Within GW (G0W0@r2SCAN), ScSiTe3 (P-31m) is found to have a calculated Eg (direct) of 2.024 eV.

Ag2In2TeSe3 (C2) was studied in SevenNet-0 (machine-learned potential), where its Voigt–Reuss–Hill shear modulus equals 9.35 GPa, its Young's modulus (Voigt–Reuss–Hill average) equals 26.00 GPa, its highest phonon frequency at q = 0 for the cell used in the calculation equals 181.1 cm⁻¹, its energy relative to the composition-weighted average of AgInTe2 and AgInSe2 in their I-42d forms equals 3.070 meV atom⁻¹, its ν (Hill average) equals 0.390 and its isotropic aggregate VP equals 3.071 km/s.

Within MS1, NaLaHf2O6 (R3) is found to have an average volume per atom of 13.2 Å^3/atom.

PbV2O6 (C2/m) was studied in MACE-MPA-0 (machine-learned potential) (remark: doubtful: it relaxed to a cell whose proportions differ from the given one's by over 8%; without LO-TO splitting), where its top zone-centre optical mode equals 968 cm⁻¹.